Computed values

## (010)-oriented AlLiSe2 surface (space group Pna21), 16.5 Å film
r2SCAN results
CBM depth below vacuum: 2.91 eV

## MgMoO6Te (space group P21212), 2D slab, 1 layer
HISS+SOC results
calculated minimum direct energy gap: 5.029 eV
m_h* (harmonic average over directions): 2.568 m_0

## Co3MoRu3W (space group P-6m2)
AM05 results
electronic density of states near the Fermi level (within about 0.4 eV): 0.972 states/eV per atom

## MoIr2 (space group I41/amd), (101) surface, 7.6 Å film
rev-vdW-DF2 results
remark: doubtful: it includes the strain energy of another functional's geometry
surface energy σ: 3.67 J m⁻²

## (010)-oriented Cu2Ge3Sr3 surface (space group Cmcm), 11.4 Å film
PBEsol results
work function: 3.13 eV

## Sc2AsTe (space group P63/mmc), (11-20) surface, 5.9 Å film
HSE06 results
electronic density of states near the Fermi level (within about 0.4 eV): 0.423 states/eV per atom

## (100)-oriented Au2MgSc2 surface (space group P4/mbm), 15.3 Å film
MS-B86bl results
remark: doubtful: the cells may differ in a second way, such as a distortion that only some of them made, so their differences needn't come from the stated change
electronic density of states near the Fermi level (within about 0.2 eV): 0.711 states/eV per atom

## ordered NiSe1.5S0.5 (space group C2/m), 2D slab, 2 layers
LDA results
electronic density of states near the Fermi level (within about 0.2 eV): 0.538 states/eV per atom

## Cu3S3SeV (space group R3m)
r2SCANh results
calculated width of the largest electronic gap close to E_F: 1.762 eV
calculated energy gap between occupied and unoccupied states: 1.762 eV

## AlGa3Mg4S10 (space group Cm)
MACE-MPA-0+D3(BJ) (machine-learned potential) results
V/N: 19.8 Å³ per atom

## Y3Ag3Si2Ge (space group P-62m)
MS-B86bl results
remark: doubtful: it includes the strain energy of another functional's geometry
ΔH_f: -0.67 eV per atom

## (101)-oriented AsScY surface (space group P4/nmm), 10.8 Å film
HSE06 results
electronic density of states near the Fermi level (within about 0.2 eV): 0.736 states/eV per atom

## Br6GeTlY, film, in (11-20) orientation,, about 14 Å thick (on the ordered crystal's own axes), with I for the outermost Br
LDA results
calculated band gap E_g: 2.97 eV

## Al9Ca2Y (space group R-3m), neutral missing Al atom (site 3 of 3), 48-atom cell, from the pure elements
r2SCAN results
remark: doubtful
defect formation enthalpy ΔH_f: 1.07 eV

## Cd2MgS2Te (space group P3m1)
HSE06 results
calculated width of the largest electronic gap close to E_F: 1.025 eV
calculated energy gap between occupied and unoccupied states: 1.025 eV

## (100)-oriented Au4In2SbSn surface (space group I4/mmm), 14.0 Å film
r2SCAN+D3(BJ)+SOC results
remark: doubtful
electronic density of states near the Fermi level (within about 0.2 eV): 0.472 states/eV per atom

## Pd2Au2Cu (space group C2/m)
PBEsol results
compression modulus: 185 GPa

## AgAuIn5Ni5 (space group Cm), Cu incorporated on the Ni sublattice (site 1 of 3), 1 in 15
HSE06 results
electronic density of states near the Fermi level (within about 0.4 eV): 0.341 states/eV per atom

## TaAlN2 (space group P3m1)
PET-OMat-S (machine-learned potential) results
V/N: 11.9 Å³ per atom

## Rb2ZrCl4Br2 (space group C2/m), (010) surface, 10.9 Å film
PBEsol results
IP: 6.92 eV

## (110)-oriented AuGa3Sc4 surface (space group P4/mmm), 9.4 Å film
r2SCAN+D3(BJ)-ATM results
electronic density of states near the Fermi level (within about 0.2 eV): 0.762 states/eV per atom

## (110)-oriented BaPdSr3 surface (space group Cmc21), 14.8 Å film
r2SCAN results
remark: doubtful: the cells may differ in a second way, such as a distortion that only some of them made, so their differences needn't come from the stated change
work function: 2.29 eV

## Cd2CsRbSb2 (space group P-3m1), Sn incorporated on the Sb sublattice, 1 in 8
r2SCAN results
remark: doubtful: the moment doesn't fit the electron count, so bands are partly filled on this k-mesh
M_tot per cell: 0.556 μB
maximum spin magnetic moment on a single atom: 0.153 μB

## (11-20)-oriented ordered AlP0.5As0.5 surface (space group P-6m2), 5.5 Å film
r2SCAN results
surface energy σ: 0.41 J m⁻²